According to r2SCAN meta-GGA, orthorhombic Al1 Cd2 N1 O2 (#36) has a mean atomic volume of 14 A^3/atom. According to DFT-LDA, trigonal In1 N3 Sc1 Y1 (#156) (-2.25% biaxial strain in the (10-10) plane) has a calculated band-gap energy of 1.0 eV. At the HSE06 hybrid DFT level, orthorhombic Cd2 S2 Se2 Sn1 (#42) shows a calculated band-gap energy of 2.3 eV. At the HSE06 hybrid DFT level, tetragonal Ga1 Hg1 K1 Se4 Zn1 (#82) shows a mean atomic volume of 29 A^3/atom.